P8S9 (R-3m) / r2SCAN+D3(BJ) / formation energy: 0.04 eV per atom
Ag2SiSSe2 (Cmc21) / rSCAN (remark: doubtful: it includes the strain energy of another functional's geometry) / formation energy: -0.36 eV per atom
Cd5Mg2Te7 (R3m) / r²SCAN / formation energy: -0.70 eV per atom
Al6In2As7Sb (P3m1) / rSCAN (remark: doubtful: it includes the strain energy of another functional's geometry) / formation energy: -0.50 eV per atom
PtCaO3 (P63/mmc) / vdW-DF-C09 (remark: doubtful: it includes the strain energy of another functional's geometry) / formation energy: -1.60 eV per atom
Pd4ZrW2Ge2Si2 (Immm) / GGA-PBEsol / formation energy: -0.40 eV per atom
Fe2MoCrAs4 (Pm) / PET-OMat-S (machine-learned potential) / formation energy: -0.16 eV per atom
ScLiNaSbS4 (P2/m) / GGA-PBEsol / formation energy: -1.26 eV per atom
MgPt2 (Fd-3m) / SCAN+rVV10 / formation energy: -0.69 eV per atom
TlCuSeS (P-4) / WC (remark: doubtful: it includes the strain energy of another functional's geometry) / formation energy: -0.23 eV per atom
PdRh6Fe (Pmm2) / MACE-MPA-0 (machine-learned potential) (remark: not the ground state) / formation energy: 0.02 eV per atom
ZnCu2W (P4/mmm) / HSE / formation energy: 0.18 eV per atom
NiCo2Sn2 (Pmma) / GGA-PBEsol / formation energy: -0.17 eV per atom
TlFe2Se2 (I4/mmm) / WC (remark: doubtful: it includes the strain energy of another functional's geometry) / formation energy: -0.20 eV per atom
Zn4Sn3S3Se4 (R3m) / PET-OMat-S (machine-learned potential) (remark: doubtful: it relaxed to a cell whose proportions differ from the given one's by over 8%) / formation energy: -0.45 eV per atom
CdHg3Zn3Se7 (R3m) / GGA-PBEsol / formation energy: -0.42 eV per atom
Sn2MgCl6 (C2/m) / rev-vdW-DF2 / formation energy: -1.45 eV per atom
Zn3Hg2Cd3S8 (P3m1) / r²SCAN / formation energy: -0.68 eV per atom
Mg3Cd3SSe5 (Cm) / HSE / formation energy: -1.08 eV per atom
Cd2STe (R3m) / GGA-PBEsol / formation energy: -0.45 eV per atom
YRu2Zn3 (P6/mmm) / r²SCAN / formation energy: -0.24 eV per atom
HgGe2SnS4 (Cmmm) / GGA-PBEsol / formation energy: -0.24 eV per atom
InNiSr (Pnma) / LDA (remark: doubtful: it includes the strain energy of another functional's geometry) / formation energy: -0.27 eV per atom
Cu5Ag (P-3m1) / WC (remark: doubtful: it includes the strain energy of another functional's geometry) / formation energy: 0.10 eV per atom